First-principles data

Compound, Space group, Theory, Result
NaLaTe2, R-3m, PBEsol, static dielectric constant ε0 15
Mg2Cd2S3Se, P3m1, HSE06, formation enthalpy -1.2 eV/atom